First-principles data

DFT (PBEsol) run on Cu4Pt, (001) surface slab, thickness ~7 Å, Co replacing the outermost Cu atoms finished: work function φ = 5.05 eV
HSE06 hybrid DFT run on MoW5(1 1 0) surface (P4/mmm), film thickness 8.9 Å finished: work function φ = 4.96 eV